Simulation summary

Er4YAl15 [R-3m]
functional: r2SCAN
Tc (μ* = 0.10, no 4f moments): 0.00 K
Tc (μ* = 0.16, no 4f moments): 0.00 K

Er2Mg2Ru [I4/mmm]
functional: r2SCAN
Tc (μ* = 0.10, no 4f moments): 0.00 K
Tc (μ* = 0.16, no 4f moments): 0.00 K

LiSr4Tm3Se8 [R-3m]
functional: r2SCAN
Tc (μ* = 0.10, no 4f moments): 0.00 K
Tc (μ* = 0.16, no 4f moments): 0.00 K

HoZn2 [Imma]
functional: r2SCAN
Tc (μ* = 0.10, no 4f moments): 0.89 K
Tc (μ* = 0.16, no 4f moments): 0.19 K

Ho3Pd4Ge4 [Immm]
functional: r2SCAN
Tc (μ* = 0.10, no 4f moments): 3.2 K
Tc (μ* = 0.16, no 4f moments): 1.4 K